compound  functional  Δ_rH(298 K) [eV]
overall reaction MoCl5(g) + (5/2) CH3CH(CH3)OH(g) = Mo(s) + (5/2) CH3C(CH3)O(g) + 5 HCl(g)  CCSD(T) with measured sublimation enthalpies  0.54